| crystal | case | method | remark | core-level Zr 3d5/2 binding energy (from the vacuum level of the adsorbate-free surface, calibrated to one measured line) [eV] |
|---|---|---|---|---|
| clean (-111) face of ZrO2 in the monoclinic phase | Zr atom (bonded to 4 N, and to 2 O of the surface) of intact adsorbed Zr(NMe2)4, coverage 0.75 per nm² | PBEsol ΔSCF on r²SCAN+rVV10 geometries | its lab check passed, but had no case like this; its calibration, in a metal, may not carry over; at best metastable, as a reacted form is lower; less sure for a transition metal in a compound | 185.35 |